Computed values

When Rb2Cu2PuSe4 (space group C2/m) is calculated with r2SCAN+rVV10, the nearest-neighbour Cu–Se distance is 2.44 Å, the nearest-neighbour Pu–Se distance is 2.83 Å and the nearest-neighbour Rb–Se distance is 3.39 Å.
When Ni3GeSe2S2 (space group C2) is calculated with DFT-r2SCAN, the nearest-neighbour Ni–S distance is 2.19 Å, the nearest-neighbour Ge–S distance is 2.29 Å and the nearest-neighbour Ni–Se distance is 2.37 Å.